First-principles data

vacancy of N in free-standing monolayer ZrNCl (β) / HSE (remark: a carrier spreads over the cell; such sites, shapes and spins missed their lab check) / net spin moment (charge 0): 1 μB
H interstitial near the SiO2–Si(111) interface, z = 0.1 Å into a-SiO2 (z = 0 at interface 2), nearest bonded atoms 2 Si at q = +1 and 1 Si at q = -1 / HSE (remark: one site in one model) / net spin moment (charge state 0): 1 μB / length of the H atom's shortest bond, to Si (charge state 0): 1.498 Å / intrinsic atomic orbital (IAO) charge of the H atom (charge state 0): -0.12 e / largest Hirshfeld spin of one atom, on Si (charge state 0): 0.43 μB
Ga dangling bond (backed by two As and one O) with Si in place of the Ga near the interface of Al2O3 on cation-terminated In0.5Ga0.5As(001), d = 0.4 Å into In0.5Ga0.5As, measured from interface 1 (Al2O3 on the upper, cation-terminated (001) face of In0.5Ga0.5As) / HSE (remark: one site in one model; the defect moves or rebonds away from this site) / net spin moment (charge state +1): 1 μB / length of the Si atom's shortest bond, to O (charge state +1): 1.644 Å / intrinsic atomic orbital (IAO) charge of the Si atom (charge state +1): 0.73 e / largest Hirshfeld spin of one atom, on Si (charge state +1): 0.50 μB
individual C atom on a suspended single-layer h-BN membrane with an isolated nitrogen monovacancy, the relaxed defect's two sides differ, and one is called the upper, where it lands from above / HSE06-D3(BJ) on r2SCAN+rVV10 geometries / net spin moment: 1 μB / calculated gap between the filled and empty levels at Γ (in a periodic sheet of 71 atoms): 2.13 eV